Calculated properties

compound	symmetry	system	method	mean atomic volume [Å3/atom]
MgAg2SnS4	P-42m	-	mBEEF	24.2
SrIrCuZn	R3m	under uniaxial strain of -1.5% in the [1-100] direction	r2SCAN+SOC	21.1